transition-state theory on r²SCAN+rVV10 predicts that the reaction O-H* + GaCl3 → O-GaCl2* + HCl at a full inhibitor layer of aniline (bound by aniline + OH* → C6H6N* + H2O; 4.2 per nm²), less one molecule per cell, on amorphous HfO2 surface with an OH density of 6.7 nm⁻² (A = 1.19 nm², P = 10 Pa) (remark: not checked against measurements; one patch of a glass that a learned potential made; with estimated vibrations) has an activation energy of the reaction from the adsorbed state, from the local Arrhenius slope at 250 °C of 0.57 eV, a log10 of the prefactor of the reaction from the adsorbed state in s⁻¹ at 250 °C of 13.1, a log10 of the rate constant from the adsorbed state in s⁻¹ at 250 °C of 7.6, a log10 of the back-reaction rate constant in s⁻¹ at 250 °C of 9.0, an Arrhenius-form activation energy for release of the gaseous product from the surface at 250 °C of 0.32 eV and a log10 of the frequency factor for desorption of the gaseous product in s⁻¹ at 250 °C of 16.0.